Simulation summary

Sr3Ru2SnO9 (P4/mmm) | GGA-PBE | density of states within about 0.4 eV of the Fermi level 0.314 states/eV per atom | spin polarisation near the Fermi level -19.23 % | largest spin moment on one atom 1.416 μB
Ti2Te3 (P-31c), constrained to the Cr2Te3 lattice | r²SCAN | density of states within about 0.4 eV of the Fermi level 0.641 states/eV per atom
Sn6Pb5Si (P1) | PW91 | density of states within about 0.4 eV of the Fermi level 0.233 states/eV per atom
HfZrN2 (P4mm), (001) biaxial strain, ε = +2% | WC (remark: doubtful) | density of states within about 0.4 eV of the Fermi level 0.318 states/eV per atom